Computed values

[r2SCAN+rVV10] Rb2U3SnS8 in R3m: average electron effective mass = 3.30 mₑ
[r2SCAN+U] divanadium trioxide (V2O3) in P2_1/c: average electron effective mass = 11.00 mₑ
[r²SCAN] Rb3WO3F3 in R3: average electron effective mass = 3.80 mₑ
[r2SCAN+rVV10] Cd2MgTe3 in Cc: average electron effective mass = 0.15 mₑ
[r²SCAN] GdLa3N4 in P1: average electron effective mass = 0.87 mₑ
[r²SCAN] Ba3Y2MoO9 in Immm: average electron effective mass = 1.80 mₑ
[r2SCAN+rVV10] Li2CsBrCl2 in Cmcm: average electron effective mass = 0.43 mₑ
[r²SCAN] K5RbH6 in C2/m: average electron effective mass = 0.53 mₑ
[r2SCAN+rVV10] CsCu2AuS2 in C2/m: average electron effective mass = 0.41 mₑ
[r²SCAN] Sc2KRbS4 in P-6m2: average electron effective mass = 0.77 mₑ
[r²SCAN] Rb2AgNp3O12 in R-3m: average electron effective mass = 32.00 mₑ
[r2SCAN+U] PbNiIn2O6 in R3: average electron effective mass = 0.20 mₑ
[r2SCAN+rVV10] C28H34CoN4O12 in P-1: average electron effective mass = 44.00 mₑ
[r2SCAN+rVV10] GaPSe2S2 in P1: average electron effective mass = 0.82 mₑ
[r2SCAN+rVV10] GaCa3As3 in P6_3/m: average electron effective mass = 2.00 mₑ
[r2SCAN+U] Cr4BaSb2O12 in I4/m: average electron effective mass = 3.80 mₑ
[r2SCAN+rVV10] SiH2ClF in Cmc2_1: average electron effective mass = 0.66 mₑ
[r2SCAN+U] Mg30CoTiO32 in P4/mmm: average electron effective mass = 16.00 mₑ
[r2SCAN+U] Fe2HPO3F2 in Pnma: average electron effective mass = 43.00 mₑ
[r2SCAN+U] NiCuP2O7 in P-1: average electron effective mass = 22.00 mₑ
[r²SCAN] yttrium oxide carbodiimide (Y2O2(CN2)) in P-3m1: average electron effective mass = 0.82 mₑ
[r2SCAN+U] NiKAsO4 in R-3: average electron effective mass = 0.47 mₑ
[r²SCAN] Sn2Ca5P6 in Pbam: average electron effective mass = 0.28 mₑ
[r2SCAN+rVV10] K2P2S6 in Immm: average electron effective mass = 0.76 mₑ
[r2SCAN+rVV10] Ba3O2Cl2 in C2/m: average electron effective mass = 0.49 mₑ
[r2SCAN+U] Na3Mn2PuO6 in C2/m: average electron effective mass = 46.00 mₑ
[r2SCAN+U+rVV10] MnCdTl2Br6 in R-3: average electron effective mass = 0.51 mₑ
[r2SCAN+rVV10] C12H6F2N2O4Zn in Fdd2: average electron effective mass = 10.00 mₑ
[r2SCAN+rVV10] LaAc2P3 in Immm: average electron effective mass = 0.18 mₑ
[r²SCAN] Bi2TeO6 in P2_1/c: average electron effective mass = 1.30 mₑ
[r2SCAN+U+rVV10] NaLiCoCl4 in C2: average electron effective mass = 35.00 mₑ
[r²SCAN] BeMgK2As2 in Ibam: average electron effective mass = 0.22 mₑ